{"compound": "ZnO (space group P63mc) with 1.39% Bi occupancy of the Zn sites (5.9×10²⁰ Bi atoms per cm³)", "system": "periodic neutral impurities, r2SCAN lattice of the undoped host, spin-orbit coupling neglected", "method": "DFT (r2SCAN)", "remark": "the same calculation in HSE06 missed its lab check", "calculated band gap change of the undoped host at the same electron concentration in a jellium background [eV]": -0.012, "blue shift of the absorption edge of the undoped host at the same electron concentration in jellium [eV]": 0.947, "optical mass m_opt with the donors replaced by host atoms and jellium at the same free-electron count [m_0]": 0.395, "bare free-carrier plasmon energy of the impurity-free host with the same number of added electrons in jellium [eV]": 1.43}
{"compound": "γ-InSe (R3m) doped with P on 2% of the Se sites (3.4×10²⁰ cm⁻³)", "system": "bulk, neutral dopants in a periodic supercell, site with 3 In neighbors below the layer midplane (along z), pristine r2SCAN+rVV10 lattice constants, 3m site symmetry, SOC neglected", "method": "TASK on r²SCAN+rVV10 geometries", "remark": "the same calculation in HSE06 missed its lab check; another form is close in energy, and other methods may prefer it", "calculated band gap change of the undoped host at the same hole concentration in a jellium background [eV]": 0.011, "upward shift of the absorption onset energy (pristine host, same hole density, uniform neutralising background) [eV]": 0.478, "optical effective mass of the undoped host with the same number of holes in a jellium background [m_0]": 0.528, "unscreened intraband plasma energy ħω_p of the undoped host cell charged with an equal number of holes in jellium [eV]": 0.942}
{"compound": "3C-SiC:S (F-43m, [S] = 1.5×10²¹ cm⁻³, 3.12% of C sites)", "system": "periodic neutral impurities, r2SCAN lattice of the undoped host, spin-orbit coupling neglected", "method": "DFT (r2SCAN)", "remark": "the same calculation in HSE06 missed its lab check", "calculated band gap change of the undoped host at the same electron concentration in a jellium background [eV]": -0.027, "optical mass m_opt with the donors replaced by host atoms and jellium at the same free-electron count [m_0]": 0.411, "bare free-carrier plasmon energy of the impurity-free host with the same number of added electrons in jellium [eV]": 3.18}
{"compound": "InGaZnO4 (space group R3m) with 6.25% Sn substitution on the Zn sublattice (7.7×10²⁰ cm⁻³)", "system": "crystalline, separate Ga and Zn layers, periodic dopants (q = 0), undoped r2SCAN cell, w/o SOC", "method": "LAK on r²SCAN geometries", "remark": "the same calculation in HSE06 missed its lab check", "calculated band gap change of the undoped host at the same electron concentration in a jellium background [eV]": 0.020, "blue shift of the absorption edge of the undoped host at the same electron concentration in jellium [eV]": 1.433, "optical mass m_opt with the donors replaced by host atoms and jellium at the same free-electron count [m_0]": 0.496, "bare free-carrier plasmon energy of the impurity-free host with the same number of added electrons in jellium [eV]": 2.06}